According to PBE0-D3(BJ) on r2SCAN+rVV10 geometries, one Kr atom in densified amorphous SiO2 (at one cell's bottleneck, in a ring of 8 Si and 8 O atoms, centred 1.69 Å from the nearest atom of the undisturbed glass, closest contact Kr to O 2.60 Å) (remark: not checked against measurements; the glass is a bond-switching model) has a gas permeation barrier, taken as the maximum insertion energy along the easiest path through the glass with respect to the free gas of 2.79 eV and a diffusion activation energy E$_D$ (maximum along the most favourable pathway through the glass, measured from the most stable site) of 2.80 eV.